Simulation summary

clean (111) surface of Cu, reaction F* + H* → HF (ligand's removal by adsorbed hydrogen; following HF → F* + H*), 0.88 nm² slab cell | transition-state theory on r2SCAN+rVV10 (remark: not checked against measurements) | lg(k/s⁻¹) at 100 °C -2.9 | lg(k/s⁻¹) at 200 °C 0.7 | lg(k/s⁻¹) at 300 °C 3.1 | lg(k/s⁻¹) at 400 °C 4.8
α-quartz SiO<sub>2</sub>, sulfur at the oxygen position (S<sub>O</sub>), charge +1, spin 1/2, about C1 symmetry, nucleus: O with 2 Si at 1.62 Å, 3.11 Å from the atom with the most spin | HSE | smallest-magnitude principal value of the ¹⁷O hyperfine tensor -5.73 MHz | ¹⁷O HFC principal value A<sub>ii</sub> (second largest in magnitude) -5.76 MHz | largest-magnitude principal value of the ¹⁷O hyperfine tensor -15.9 MHz | core-polarisation term of the isotropic ¹⁷O HFCC 2.50 MHz
4H-SiC, H<sub>i</sub> migration, path: the lowest for long-range travel within one plane, charge +1 | r²SCAN (remark: a rival form or path lies close; not checked against measurements) | migration barrier at a hydrostatic volumetric strain of -1.5% 0.543 eV | migration barrier at a hydrostatic volumetric strain of +1.5% 0.575 eV | migration energy at -2% biaxial strain in the (001) plane 0.486 eV | lowest migration barrier over all orientations with uniaxial stress along [100] giving -1% strain 0.515 eV | lowest migration barrier over all orientations with uniaxial stress along [100] giving +1% strain 0.588 eV
homogeneous gas reaction in which TaF<sub>5</sub> and AlH<sub>3</sub> swap ligands to yield TaHF<sub>4</sub> and AlH<sub>2</sub>F | ωB97M-V//ωB97X-D3(BJ) (remark: not checked against measurements) | heat of reaction ΔH at 298 K -17.8 kJ mol⁻¹ | ΔG of reaction at 100 °C and 1 bar -26.7 kJ mol⁻¹ | ΔG of reaction at 200 °C and 1 bar -29.2 kJ mol⁻¹ | ΔG of reaction at 300 °C and 1 bar -31.7 kJ mol⁻¹ | ΔG of reaction at 400 °C and 1 bar -34.1 kJ mol⁻¹
pristine TiN(100), dicarbonyl(methylcyclopentadienyl)(nitrosyl)molybdenum adsorbed on a full inhibitor layer of acetic acid (bound by AcOH → C2H3O2* + ½ H2; 5.6 per nm²), 1.78 nm² slab cell, gas phase at 10 Pa | transition-state theory on optB88-vdW//r2SCAN+rVV10 (remark: not checked against measurements; with estimated vibrations) | common logarithm of the fraction of sites occupied by the intact molecule at equilibrium at 250 °C, disregarding reactions -9.0
α-Si<sub>3</sub>N<sub>4</sub> (P31c), platinum at the silicon position (Pt<sub>Si</sub>), at the 6c position, 4 × N at ⟨d⟩ = 1.74 Å | HSE | free-to-bound emission linewidth at 300 K (hole capture in charge state -2) 0.63 eV
non-crystalline Ga<sub>2</sub>O<sub>3</sub>, Ga atom (bonded to 4 O; 2.46 Å from the defect) at an O vacancy (charge 0; the missing O was bonded to 3 Ga; nearest metals Ga at 1.2 Å, Ga at 1.9 Å, Ga at 2.5 Å, Ga at 3.3 Å and Ga at 3.4 Å) | r²SCAN (remark: not checked against measurements; a learned potential made the glass; includes a lasting rearrangement of the glass; with the core hole its sign may differ) | Ga 1s XPS binding energy shift (initial-state approximation) referenced to the mean of all Ga sites in the defect-free film 0.59 eV | Ga 1s binding energy shift in the initial-state approximation, relative to the same atom without the defect 0.33 eV
unsupported (010) nanosheet comprising 6 cationic layers of antipolar Pbca-HfO<sub>2</sub>, indexed in a 10.0 × 5.2 × 5.0 Å basis, double-sided H<sub>2</sub>O adsorption, 5 per side per 50 Å² cell | LDA on r2SCAN+rVV10 geometries (remark: the same calculation in r2SCAN+rVV10 missed its lab check) | E<sub>surf</sub> (mean of both faces, relative to the crystal and free H2O at 0 K) -0.72 J m-2 | adsorption energy per H<sub>2</sub>O relative to the bare film (negative if favorable) -1.732 eV
bixbyite dysprosium(III) oxide, Sn substitutional on Dy, on the 8a site with 6 O neighbours at a mean 2.28 Å | HSE (remark: this method missed its lab check) | max. stable charge state q 1 e | lowest stable defect charge state -1 e
bare CoSi2(111), ending in a Si-Co-Si trilayer, C atom (bonded to 3 F and C) of intact adsorbed CF3COOH, coverage 0.91 per nm² | r2SCAN ΔSCF on r2SCAN+rVV10 geometries (remark: its lab check passed, but had no case like this; at best metastable, as a reacted form is lower) | C 1s core-level binding energy (CLBE, Fermi-level reference, aligned to one measured peak) 291.93 eV
SiH2Cl2 adsorbed on Ni/Si-terminated NiSi(111) | rev-vdW-DF2 | d(Cl–Si) in the adsorbate 2.06 Å | d(Si–H) in the adsorbate 1.48 Å
unsupported 6-cation-layer slab model of the rutile (P42/mnm) TiO<sub>2</sub> (100) surface, 2×2 supercell, 3 H<sub>2</sub>O adsorbed on each surface per 54 Å² cell | LDA on r2SCAN+rVV10 geometries (remark: not checked against measurements; sensitive to the arrangement of H) | absolute vacuum-level difference between the two surfaces 0.00 eV
surface reaction CCHCHCCHC(ad) → CCHCHC(ad) + CHC(ad) on Si-terminated TiSi<sub>2</sub>(021) (C49 phase, axis order a < c < b) | optB88-vdW//rev-vdW-DF2 (remark: not checked against measurements) | reaction energy at infinite separation of the adsorbed species 0.41 eV
glassy ZrO<sub>2</sub>, reaction Zr-O + H2 → Zr-H + H-O of one molecule with one Zr-O bond, for one 2.13 Å Zr–O linkage taken as typical, its target Zr having 6 bonds to O and its leaving O bridging 3 Zr at 110° and 143° to the linkage, computed before adding the molecule | r2SCAN+rVV10 (remark: a learned potential made the glass) | net Bader charge of the zirconium atom under attack 2.65 e | net Bader charge on the departing O -1.28 e
iron–nickel neutral-atom pair in isolation, for the lowest state found, signed by the polarity of the nickel end | scalar-relativistic r2SCAN | dipole at 2 Å internuclear separation -0.52 D
the reaction CH2CH(CH)O* + O* → CH2CH(C)O* + OH* on Mo(321) | r2SCAN+rVV10//rev-vdW-DF2 (remark: the same calculation in rev-vdW-DF2 missed its lab check) | activation energy E<sub>a</sub> (reference: reactants adsorbed separately) 1.49 eV
a-In–Ga–Zn–O with cation ratio In:Ga:Zn = 4:1:1, In atom (bonded to 6 O at 2.13 to 2.22 Å), defect-free quenched configuration #2 | r2SCAN with semicore states (remark: such values missed their lab check, which had only other elements; a learned potential made the glass) | C_Q(¹¹⁵In) 140 MHz
gas-phase dissociation HfH(NMe2) → Hf(NMe2) + H | PBE0-D3(BJ)//ωB97X-D3(BJ) (remark: not checked against measurements; the spin-orbit correction may lower a closed shell slightly too much) | bond dissociation energy at 0 K 2.85 eV
N<sub>2</sub>O adsorbed on the clean, buckled-dimer Si(100)-p(2×2) surface, coverage 0.85 × 10¹⁴ cm⁻², molecular state | HSE06-D3//r2SCAN+rVV10 (remark: the same calculation in r2SCAN+rVV10 missed its lab check; at best metastable, as a reacted form is lower in r2SCAN+rVV10) | binding energy to the surface (negative if bound) -1.01 eV
one Pd atom on substrate-free monolayer 1H-MoSe<sub>2</sub> with a Mo-centred vacancy complex that includes all six Se neighbours, three from each face | RPBE on r2SCAN+rVV10 geometries (remark: the same calculation in r2SCAN+rVV10 missed its lab check; includes a lasting relaxation of the sheet; the empty opening is metastable) | E<sub>b</sub> at the lowest-energy site, relative to the free atom (positive = bound) 4.19 eV | energy at the penetration transition state, referenced to the free atom -3.74 eV | relative energy of the deepest site (zero: adatom on pristine sheet) -2.81 eV | saddle-point energy for permeation through the sheet, relative to an adatom on the pristine sheet -2.35 eV
1 ML H(fcc)/Ru(0001), Co atom (in C3H2CoNO4; bonded to H, 3 C and N, and to Ru of the surface) of reacted Co(CO)3(NO) (turned into C3HCoNO4 (with H from the slab, on H and Ru)), areal coverage of 0.99 per square nanometer | RPBE ΔSCF on r2SCAN+rVV10 geometries (remark: not checked against measurements; other products may be lower; less sure for a transition metal in a compound) | Co 2p3/2 binding energy shift vs. gaseous Co(CO)<sub>3</sub>(NO) (reference Co bonded to N and 3 C) after adding the work function of the surface without the adsorbate -2.67 eV
polar orthorhombic (Pca21) Hf<sub>0.5</sub>Zr<sub>0.5</sub>O<sub>2</sub> with Ta on 3.12% of the cation sites and N on 1.56% of the anion sites, zero pressure, one Zr<sub>16</sub>Hf<sub>15</sub>TaO<sub>63</sub>N SQS | DFT-LDA | orientationally averaged static dielectric constant, clamped cell 23.2 | static k value along the long a-axis at fixed strain 20.4 | ε<sub>22</sub>^S (static) 25.4 | polar-axis (c) static dielectric constant, strain-clamped 23.6
O vacancy near the SiO<sub>2</sub>/4H-SiC interface on the polar basal-plane faces, 5.2 Å into the amorphous SiO2 from interface 1, the Si face, (0001), of 4H-SiC against SiO2, total charge 0, reaction: Si-Si + HF → Si-F + H-Si | HISS + transition-state theory with a kT/h prefactor (remark: one path at one site in one model; not checked against measurements) | lg(k<sub>f</sub>/s⁻¹), ZPE-corrected, at 125 °C -6.0 | lg(k<sub>f</sub>/s⁻¹), ZPE-corrected, at 400 °C 1.9 | log10 of the ZPE-corrected reverse rate constant in s⁻¹ at 125 °C -40.0 | log10 of the ZPE-corrected reverse rate constant in s⁻¹ at 400 °C -18.2
low-density amorphous InGaZnO<sub>4</sub> (4.75 g/cm³), O atom (of a hydroxyl; neighbours Zn at 1.96 Å (which has 4 O), In at 2.22 Å (5 O); H at 0.963 Å; 0.96 Å from the defect) at interstitial H (charge -1; as a hydroxyl; nearest metals Zn at 2.4 Å, In at 2.7 Å, Ga at 3.0 Å, Zn at 3.4 Å and Zn at 4.0 Å) | LAK ΔSCF on r2SCAN geometries (remark: a learned potential made the glass; metals trap two of the electrons, and in HSE06 such forms are almost never as stable as charge +1; includes a lasting rearrangement of the glass; without the cell's charged background, about 0.2 eV higher per unit of positive charge) | O 1s core-level binding energy shift relative to the O average in the defect-free film 1.50 eV